AM05 run on AuCuGe2La2Zn4 [Amm2, #38] (remark: doubtful: it includes the strain energy of another functional's geometry) finished: energy of mixing ΔE_mix (reference states: LaAuZn2Ge and LaCuZn2Ge, both in space group I4mm) = -2.647 meV/atom